Within scalar-relativistic LDA, an isolated pair of neutral Li and Ga atoms (lowest electronic state found, head-on collision, by centre-of-mass energy) (remark: not checked against measurements) is found to have an internuclear separation at closest approach for E = 1 eV of 1.685 Å, an internuclear separation at closest approach for E = 3 eV of 1.470 Å, an internuclear separation at closest approach for E = 10 eV of 1.166 Å, an internuclear separation at closest approach for E = 30 eV of 0.890 Å, an internuclear separation at closest approach for E = 100 eV of 0.642 Å and an internuclear separation at closest approach for E = 300 eV of 0.440 Å.
The I3 stacking fault, also called T2, on the (0001) plane in Zr (zirconium) (P6₃/mmc, No. 194) was studied in PBEsol on r²SCAN geometries (remark: not checked against measurements), where its planar fault energy equals 334 mJ/m².
Within rev-vdW-DF2, solid Mn(CO)5H (molecular crystal, space group C2/c, 4 formula units per primitive cell) is found to have a density of 1.819 g cm⁻³, a lattice parameter (unique axis) of 6.219 Å and a lowest optical phonon frequency ω_opt(Γ) of 21 cm^-1.
Within ωB97M-V//r²SCAN+rVV10, the reaction [C6H5S]* + MoO2Cl2 → Cl* + [C6H5S]MoO2Cl at a full inhibitor layer of benzenethiol (bound by PhSH + NH2* → C6H5S* + NH3; 3.4 per nm²) on a-Si₃N₄ with an areal density of 4.3 per nm² for NH₂ and 4.3 per nm² for NH (1.16 nm² cell) (remark: not checked against measurements; its edge-sharing tetrahedra may be unusually reactive; one patch of a glass that a learned potential made; the slab has a lower form) is found to have a transition-state energy relative to the separated reactants of 1.02 eV, an activation barrier from the adsorbed state of 1.69 eV, an E(adsorbed products) − E(separated reactants) of -0.56 eV and an energy of the separated products relative to the separated reactants of 0.35 eV.